Simulation summary

Task: estimate the optB86b-vdW result for triclinic InGa₃Te₄I₄ in P1 (remark: doubtful: it includes the strain energy of another functional's geometry).
Answer: energy relative to the composition-weighted average of InTeI and GaTeI in their C2/m forms 4.399 meV/atom